Computed values

- triclinic C22H16O in P-1, No. 2: r2SCAN+rVV10 mean Bader charge on carbon atoms 0.01 e, mean Bader charge on hydrogen atoms 0.06 e, mean Bader charge on oxygen atoms -1.19 e
- C15H17Cl2NO2 in P-1: r2SCAN+rVV10 E_above_hull 217 meV atom⁻¹, cohesive energy 4.74 eV/atom, D_calc 1.48 g/cm3
- rhombohedral Tl3La(BO3)4 in R32, No. 155: r2SCAN shifted to the HSE06 gap lowest photon energy with direct absorption coefficient α_dir ≥ 1 μm⁻¹ 3.88 eV, theoretical absorption threshold measured from the band-gap energy 0.74 eV, lowest photon energy with direct absorption coefficient α_dir ≥ 10 μm⁻¹ 4.51 eV, α_dir(589 nm) 0.00 per μm, maximum theoretical PV efficiency for a 0.5-micrometer-thick absorber (direct absorption only) 0.1 %
- Sr2OSe in P4/nmm: r2SCAN+rVV10 mean atoms-in-molecules (AIM) basin volume for Sr 18.8 Å³, mean atoms-in-molecules (AIM) basin volume for O 15.9 Å³, mean atoms-in-molecules (AIM) basin volume for Se 44.3 Å³